NbBS in No. 164 by r2SCAN => magnetic moment per atom 0.0 μB per atom
Rb2Fe4O9 in No. 166 by r2SCAN (remark: the magnetic order is undecided) => magnetic moment per atom 0.1 μB per atom